Simulation summary

With r2SCAN, from the elastic constants, we obtain for wolframite InTaO4 a longitudinal sound velocity vl (polycrystalline average) of 5.95 km s⁻¹, a polycrystalline transverse sound velocity of 3.04 km s⁻¹ and a Debye temperature (TD) derived from the elastic tensor of 440 K.
Calculations on ZnGeAsP (I212121) with r2SCAN, from the elastic constants yield a longitudinal sound velocity vl (polycrystalline average) of 5.46 km s⁻¹, a polycrystalline transverse sound velocity of 3.21 km s⁻¹ and a Debye temperature (TD) derived from the elastic tensor of 380 K.
With r2SCAN, from the elastic constants, we obtain for GaSiO3 (P-31m) a longitudinal sound velocity vl (polycrystalline average) of 7.92 km s⁻¹, a polycrystalline transverse sound velocity of 4.36 km s⁻¹ and a Debye temperature (TD) derived from the elastic tensor of 630 K.
With r2SCAN, from the elastic constants, we obtain for langasite-type Sr3Al3NbSi2O14 a longitudinal sound velocity vl (polycrystalline average) of 6.70 km s⁻¹, a polycrystalline transverse sound velocity of 3.72 km s⁻¹ and a Debye temperature (TD) derived from the elastic tensor of 527 K.
Calculations on gadolinium gold oxide (Gd4Au2O9) (Pbcn, no. 60) with r2SCAN+U, from the elastic constants yield a longitudinal sound velocity vl (polycrystalline average) of 4.76 km s⁻¹, a polycrystalline transverse sound velocity of 2.51 km s⁻¹ and a Debye temperature (TD) derived from the elastic tensor of 348 K.
Calculations on tin telluride (Sn2Te5) (C2/m, no. 12) with r2SCAN, from the elastic constants yield a longitudinal sound velocity vl (polycrystalline average) of 2.20 km s⁻¹, a polycrystalline transverse sound velocity of 1.28 km s⁻¹ and a Debye temperature (TD) derived from the elastic tensor of 121 K.
Calculations on YScO2(O2) (Cm, no. 8) with r2SCAN, from the elastic constants yield a longitudinal sound velocity vl (polycrystalline average) of 7.62 km s⁻¹, a polycrystalline transverse sound velocity of 4.00 km s⁻¹ and a Debye temperature (TD) derived from the elastic tensor of 579 K.
With r2SCAN, from the elastic constants, we obtain for TiSn2O6 (P42/mnm) a longitudinal sound velocity vl (polycrystalline average) of 7.64 km s⁻¹, a polycrystalline transverse sound velocity of 4.14 km s⁻¹ and a Debye temperature (TD) derived from the elastic tensor of 595 K.
Calculations on NaNb2O4(AsO4) (P21/c, no. 14) with r2SCAN, from the elastic constants yield a longitudinal sound velocity vl (polycrystalline average) of 5.38 km s⁻¹, a polycrystalline transverse sound velocity of 3.06 km s⁻¹ and a Debye temperature (TD) derived from the elastic tensor of 422 K.
Calculations on MgHg2CdS4 (I-42m) with r2SCAN, from the elastic constants yield a longitudinal sound velocity vl (polycrystalline average) of 3.82 km s⁻¹, a polycrystalline transverse sound velocity of 1.72 km s⁻¹ and a Debye temperature (TD) derived from the elastic tensor of 195 K.
Calculations on magnesium telluride (MgTe) (F-43m, no. 216) with r2SCAN, from the elastic constants yield a longitudinal sound velocity vl (polycrystalline average) of 3.86 km s⁻¹, a polycrystalline transverse sound velocity of 1.92 km s⁻¹ and a Debye temperature (TD) derived from the elastic tensor of 196 K.
With r2SCAN, from the elastic constants, we obtain for thallium vanadium oxide (TlV3O8) (P21/m, no. 11) a longitudinal sound velocity vl (polycrystalline average) of 3.25 km s⁻¹, a polycrystalline transverse sound velocity of 1.75 km s⁻¹ and a Debye temperature (TD) derived from the elastic tensor of 220 K.
With r2SCAN, from the elastic constants, we obtain for TiSi2O6 (C2/c, no. 15) a longitudinal sound velocity vl (polycrystalline average) of 8.13 km s⁻¹, a polycrystalline transverse sound velocity of 4.75 km s⁻¹ and a Debye temperature (TD) derived from the elastic tensor of 690 K.
With r2SCAN, from the elastic constants, we obtain for tungsten molybdenum silicide (W2Mo3Si3) (Ibam, no. 72) a longitudinal sound velocity vl (polycrystalline average) of 6.46 km s⁻¹, a polycrystalline transverse sound velocity of 3.53 km s⁻¹ and a Debye temperature (TD) derived from the elastic tensor of 483 K.
Calculations on SiTeS (P21/c) with r2SCAN, from the elastic constants yield a longitudinal sound velocity vl (polycrystalline average) of 2.10 km s⁻¹, a polycrystalline transverse sound velocity of 1.18 km s⁻¹ and a Debye temperature (TD) derived from the elastic tensor of 102 K.
With r2SCAN, from the elastic constants, we obtain for KBO2 (R-3c) a longitudinal sound velocity vl (polycrystalline average) of 4.92 km s⁻¹, a polycrystalline transverse sound velocity of 2.54 km s⁻¹ and a Debye temperature (TD) derived from the elastic tensor of 339 K.
With r2SCAN, from the elastic constants, we obtain for AgMoO2(AsO4) (P212121) a longitudinal sound velocity vl (polycrystalline average) of 3.77 km s⁻¹, a polycrystalline transverse sound velocity of 2.21 km s⁻¹ and a Debye temperature (TD) derived from the elastic tensor of 280 K.
Calculations on kesterite Ag2FeSnS4 with r2SCAN, from the elastic constants yield a longitudinal sound velocity vl (polycrystalline average) of 4.18 km s⁻¹, a polycrystalline transverse sound velocity of 1.85 km s⁻¹ and a Debye temperature (TD) derived from the elastic tensor of 216 K.
With r2SCAN+U, from the elastic constants, we obtain for cobalt manganese vanadium oxide (CoMnV4O12) (C2/m, no. 12) a longitudinal sound velocity vl (polycrystalline average) of 5.41 km s⁻¹, a polycrystalline transverse sound velocity of 3.14 km s⁻¹ and a Debye temperature (TD) derived from the elastic tensor of 442 K.
Calculations on Mg2ZnSeS2 (Cmc21, no. 36) with r2SCAN+rVV10, from the elastic constants yield a longitudinal sound velocity vl (polycrystalline average) of 5.42 km s⁻¹, a polycrystalline transverse sound velocity of 2.65 km s⁻¹ and a Debye temperature (TD) derived from the elastic tensor of 313 K.
With r2SCAN, from the elastic constants, we obtain for BaSr2(PO4)2 (R-3m) a longitudinal sound velocity vl (polycrystalline average) of 5.59 km s⁻¹, a polycrystalline transverse sound velocity of 3.04 km s⁻¹ and a Debye temperature (TD) derived from the elastic tensor of 422 K.
With r2SCAN+U+rVV10, from the elastic constants, we obtain for cesium thallium manganese chloride (CsTlMnCl4) (P4/nmm, no. 129) a longitudinal sound velocity vl (polycrystalline average) of 2.90 km s⁻¹, a polycrystalline transverse sound velocity of 1.28 km s⁻¹ and a Debye temperature (TD) derived from the elastic tensor of 126 K.
Calculations on PrZnSbO (P4/nmm) with r2SCAN, from the elastic constants yield a longitudinal sound velocity vl (polycrystalline average) of 3.95 km s⁻¹, a polycrystalline transverse sound velocity of 2.02 km s⁻¹ and a Debye temperature (TD) derived from the elastic tensor of 235 K.
Calculations on MgZnO2 (Pna21) with r2SCAN, from the elastic constants yield a longitudinal sound velocity vl (polycrystalline average) of 6.80 km s⁻¹, a polycrystalline transverse sound velocity of 3.28 km s⁻¹ and a Debye temperature (TD) derived from the elastic tensor of 482 K.